Simulation summary

Cd knocked out of GaP at −2.5% strain; our DFT code (PBE, frozen lattice); Ed 10.4 eV; critical electron energy for knock-on displacement 387 keV; EFP 7.38 eV; Ea (return) 3.05 eV
knock-on displacement of Ge in SiC at a strain of −2%; VASP (LDA); Ed 29.8 eV; critical electron energy for knock-on displacement 616 keV; EFP 16.4 eV; Ea (return) 0.818 eV
knock-on displacement of Sn in GaAs at a strain of +1.4%; PBEsol Born-Oppenheimer dynamics; Ed 9.27 eV
knock-on displacement of Hg in AlP at a strain of +1.5%; VASP (LDA); Ed 9.09 eV; critical electron energy for knock-on displacement 543 keV; EFP 5.18 eV; relaxation volume of the pair -1.94 Å^3
Ga knocked out of GaAs at −0.5% strain; VASP (LDA); Ed 8.07 eV; critical electron energy for knock-on displacement 212 keV; EFP 4.52 eV; Ea (return) 0.341 eV
knock-on displacement of Ga in GaP at a strain of +1%; VASP (LDA); Ed 9.12 eV; EFP 5.47 eV; Ea (return) 0.377 eV; relaxation volume of the pair -0.508 Å^3
knock-on displacement of Tl in InSb at a strain of −1%; PBEsol Born-Oppenheimer dynamics; Ed 5.60 eV
knock-on displacement of Tl in GaSb at a strain of +2%; PBEsol Born-Oppenheimer dynamics; Ed 5.60 eV
knock-on displacement of Cd in AlAs at a strain of −1%; PBEsol Born-Oppenheimer dynamics; Ed 6.43 eV
Si recoil in +2%-strained Si; our DFT code (PBE, frozen lattice); Ed 8.08 eV; Ea (return) 0.323 eV
In primary knock-on atom in SiC; VASP (LDA); Ed 33.6 eV; critical electron energy for knock-on displacement 924 keV; Ea (return) 0.00956 eV; relaxation volume of the pair 16.8 Å^3
knock-on displacement of Cd in GaAs at a strain of +0.5%; VASP (LDA); Ed 7.83 eV; critical electron energy for knock-on displacement 308 keV; EFP 3.46 eV; Ea (return) 0.297 eV